Computed values

Task: estimate the revPBE result for Li₃TaAs₂Cl₂ in Fmm2 (external pressure of 3 GPa).
Answer: theoretical E_gap 0.00 eV